With a calculation of masses (PBEsol's bands fitted to HSE06's, without spin-orbit coupling), we obtain for AlSiTe [#166] an assured density-of-states mass of the electrons in HSE06 of 2.35 mₑ.

Calculations on indium monoiodide [#63] with a calculation of masses (PBEsol's bands fitted to HSE06's, with spin-orbit coupling) yield an assured density-of-states mass of the electrons in HSE06 of 0.39 mₑ.

Calculations on Mg2NiH4 [C2/c] with a calculation of masses (PBEsol's bands fitted to HSE06's, without spin-orbit coupling) yield an assured density-of-states mass of the electrons in HSE06 of 1.85 mₑ and a limited density-of-states mass of the electrons in HSE06 of 1.85 mₑ.

With a calculation of masses (PBEsol's bands fitted to HSE06's, without spin-orbit coupling), we obtain for As2Ge2MgS2 [#164] an assured density-of-states mass of the electrons in HSE06 of 1.29 mₑ and a limited density-of-states mass of the electrons in HSE06 of 1.29 mₑ.

With a calculation of masses (PBEsol's bands fitted to HSE06's, with spin-orbit coupling), we obtain for LiBeSb [P63mc] an assured density-of-states mass of the electrons in HSE06 of 1.38 mₑ.

With HSE06, we obtain for cubic antiperovskite Ca3NP an assured density-of-states mass of the electrons in HSE06 of 0.64 mₑ, a complexity factor of the holes in HSE06 of 1.7, a density-of-states mass of the holes in HSE06 of 0.64 mₑ, a hole mass in HSE06, in the lightest direction of 0.45 mₑ, a hole mass in HSE06, in the heaviest direction of 0.45 mₑ and a least vertical distance from the holes' band to the next, near its edge, in HSE06 of 0.00 eV.